Simulation summary

At the HSE06 level, the (010) surface of HgTl2SnI4 (C2/m) (9.3 Å film) shows an EA of 3.06 eV.
At the HSEsol level, a 2D slab of Cl1 Li1 O2 shows an EA of 0.78 eV.
According to HSE06@PBE, the (11-20) surface of LiBC (P63/mmc) (4.1 Å film) has an EA of 3.23 eV.
At the PBEsol level, orthorhombic TlO4Cl(001) (slab thickness = 11.2 Å) shows an EA of 2.61 eV.
At the PBEsol level, ilmenite-type nickel titanium oxide(11-20) (slab thickness = 10.0 Å) (remark: not the ground state) shows an EA of 5.65 eV.
At the LDA level, a film, in (001) orientation, of Br6 Tl2 Zr1 (~12 Å thick, indexed on the ordered crystal's axes) shows an EA of 4.13 eV.
According to HSE06, a film, in (110) orientation, of Ba2 Na1 O6 Ru1 (≈12 Å thick, O → S substitution at the outermost O sites) (remark: doubtful) has an EA of 4.88 eV.
At the r2SCAN level, As1 Ca2 Mg1 P1(110) (Cmc21, #36) (slab thickness = 12.2 Å) shows an EA of 1.99 eV.
According to PBEsol, the (001) surface of FeAl3 (P42/mnm) (15.7 Å film) has an EA of 3.85 eV.
According to PBEsol, ordered InP0.5Sb0.5(010) (Cm, #8) (slab thickness = 10.9 Å) has an EA of 4.07 eV.
According to HSEsol, ordered GaP0.2As0.4Sb0.4(100) (I-4m2, #119) (slab thickness = 8.2 Å) has an EA of 3.91 eV.
At the HSEsol level, Ag2 Mg1 S4 Si1(100) (I-42m, #121) (slab thickness = 8.2 Å) shows an EA of 4.70 eV.
According to LDA, a 2D slab of In1 S3 Si1 has an EA of 4.83 eV.
According to r2SCAN, Au1 Ba2 P1(110) (Fm-3m, #225) (slab thickness = 16.5 Å) has an EA of 2.25 eV.
At the HSE06 level, the (001) surface plane of Li2SnF6 (lithium hexafluorostannate) (P42/mnm, #136) (slab thickness = 4.6 Å) shows an EA of 2.35 eV.
At the PBEsol level, Br2 H2 O2 Pb1 Sr1(010) (Cm, #8) (slab thickness = 8.1 Å) shows an EA of 2.40 eV.